Simulation summary

RbLi2H3 in Immm, No. 71
functional: DFT-PBEsol
hole mass (harmonic mean over directions): 0.443 m_e
shear modulus (Hill average): 17.88 GPa
Young's modulus (Hill average): 43.19 GPa
Poisson's ratio (Hill average): 0.208

InHgF3 in Pm-3m, No. 221
functional: vdW-DF-cx
remark: doubtful
hole mass (harmonic mean over directions): 0.831 m_e